Simulation summary

r2SCAN meta-GGA predicts that a neutral Cu vacancy (next to 4 Co, 6 Cu and 2 Pt) in orthorhombic Co₂PtCu₅ [Cmmm, No. 65] (32 atoms per supercell) (remark: doubtful) has a M_tot per cell of 15.67 Bohr magnetons. GAM gives a Pb dopant on an In site (9-fold site) in tetragonal AgIn₅ [I4/mcm, No. 140] (substituted fraction x = 1/20) (remark: doubtful: it includes the strain energy of another functional's geometry) a substitution energy of -0.02 eV. SevenNet-0+D3(BJ) (machine-learned potential) gives a S dopant on an O site (site 3 of 7) in monoclinic GeSi₄O₁₀ [Cm, No. 8] (substituted fraction x = 1/20) a substitution energy of 3.46 eV. MACE-MPA-0 (machine-learned potential) predicts that HfAu2Al [P63/mmc] has a volume of 18.3 Å³/atom. r2SCAN meta-GGA predicts that orthorhombic Ca₆Pt₅Ag [Cmmm, No. 65] has a volume of 21.4 Å³/atom. r2SCAN+rVV10+SOC gives the (110) facet of orthorhombic Hf₂ZrIrN [Cmcm, No. 63] (9.3 Å thick film) (remark: doubtful: it includes the strain energy of another functional's geometry) a γ_surf of 2.53 J/m2. PBEsol+D3 gives the neutral Cu interstitial in rhombohedral In₈P₇Sb [R3m, No. 160] (vs. pure elements, 48 atoms/cell) (remark: doubtful: it includes the strain energy of another functional's geometry) an E_f of 1.91 eV. GGA-PBEsol predicts that hexagonal KAuCl₂ [P6₃/mmc, No. 194] has a bulk modulus B0 of 11 GPa.